Calculated properties

CoPtSi<sub>4</sub> (I4<sub>1</sub>/amd) by PW91 → calculated bandgap energy 0.00 eV
Ge<sub>3</sub>HfO<sub>8</sub> (Immm), uniaxial strain ∥ [010]: +1.5%, transverse dimensions constant by GLLB-SC → calculated lowest direct band-gap energy E<sub>dir</sub> 3.380 eV
indium antimonide (InSb) (C2/m) by PBE → electronic density of states near the Fermi level (within about 0.2 eV) 0.579 states/eV per atom, avg. Fermi velocity v<sub>F</sub> 10.24 10⁵ m/s
Al<sub>3</sub>NPAs (P3m1) by SevenNet-l3i5 (machine-learned potential) → K<sub>0</sub> 81 GPa
Ga<sub>2</sub>Al<sub>3</sub>BN<sub>6</sub> (P3m1) by r2SCAN → m<sub>e</sub>* 0.34 m_e
Ge7Si5 (P3m1), -1.5% biaxial strain in the (10-10) plane by PBEsol → calculated bandgap energy 0.00 eV
AsTaTe<sub>4</sub> (Cmmm), 2 GPa by LDA → calculated bandgap energy 0.00 eV
LuBiTa2Se8 (Cm) by PET-MAD-S 1.6 (machine-learned potential) (remark: without LO-TO splitting) → highest phonon wavenumber at q = 0 (without LO–TO splitting) 298 cm^-1
TaMo6 (Fmmm), +2% uniaxial strain along [010] by EAM (force field) → V/N 16.0 Å^3/atom
Mg2GeZnS4 (P4mm), +1.5% shear strain between [100] and [001] by r2SCAN → τ 0.655 GPa
Cd<sub>3</sub>ZnSe<sub>2</sub>Te<sub>2</sub> (P3m1) by r2SCAN → enthalpy of formation -0.62 eV atom⁻¹
wurtzite aluminum antimonide (P6<sub>3</sub>mc), +1.5% shear deformation between [1-100] and [0001] by LDA → calculated bandgap energy 1.00 eV; vs measured: unstrained AlSb (zincblende, F-43m): band gap 1.6 eV (0 K)
YIn2AlN4 (I4/mmm) by PBE → G<sub>H</sub> 105.9 GPa, VRH Young's modulus 262.1 GPa, elastic stiffness constant C<sub>11</sub> 249.7 GPa, elastic stiffness constant C<sub>12</sub> 95.84 GPa, elastic stiffness constant C<sub>13</sub> 122.6 GPa, elastic stiffness constant C<sub>33</sub> 339.7 GPa
MgLuIn<sub>3</sub>Tl<sub>3</sub> (P-4m2), +0.5% (001) biaxial strain by PBEsol → V/N 24.7 Å^3/atom
Ni2CuSn (Ama2), +2.4% biaxial strain in the (001) plane by PBEsol → lattice parameter a 4.341 Å, cell length b 9.437 Å, lattice parameter c 5.145 Å, crystal density 9.442 g cm⁻³, nearest-neighbor distance averaged over all atoms 2.513 Å, d<sub>min</sub>(Cu–first shell) 2.480 Å
RuO4 (C2/c), +1.5% biaxial strain in the (100) plane by r2SCAN+D3(BJ) → calculated bandgap energy 2.60 eV